the gas-phase dissociation RhCp(CO)(N2) → RhCp(CO) + N2 was studied in PBE0-D3(BJ)//ωB97X-D3(BJ) (remark: not checked against measurements; a ground state's spin is unsure), where its D_0 equals 1.16 eV. a free-standing HfO2 slab (parent phase: tetragonal P42/nmc, orientation: (101), cation layers: 5) (Miller indices referred to a 3.6 × 3.6 × 5.2 Å cell, 5 H2O adsorbed per 45 Å² surface cell on each side) was studied in r2SCAN+rVV10 (remark: not checked against measurements; it may have no barrier to the lower form; only metastable), where its surface stress component parallel to the 7.13 Å lattice vector (positive = tensile) equals -1.62 N/m, its surface stress ⊥ 7.13 Å cell edge (+ tensile, − compressive) equals -1.43 N/m and its magnitude of the surface stress f_xy (x along the 7.13 Å cell edge) equals 0.85 N/m. A Ga atom (bonded to 4 O; 2.86 Å from the defect) at an O vacancy holding one H (charge +1; as H on metal; the missing O was bonded to 1 In, 1 Ga and 2 Zn; nearest metals Zn at 1.9 Å, Zn at 2.0 Å, Ga at 2.9 Å, Ga at 3.0 Å and In at 3.7 Å) in a-In–Ga–Zn–O with cation ratio In:Ga:Zn = 4:2:3 was studied in LAK on r2SCAN geometries (remark: such values missed their lab check; a learned potential made the glass; includes a lasting rearrangement of the glass), where its ⁷¹Ga C_Q equals 20.8 MHz. dissociative ionization of gaseous ScCl3(C2H4) by electron impact to give ScCl3 + C2H4⁺ + 2 e⁻ was studied in ωB97M-V//ωB97X-D3(BJ) (remark: not checked against measurements), where its thermodynamic threshold energy at 0 K equals 11.06 eV.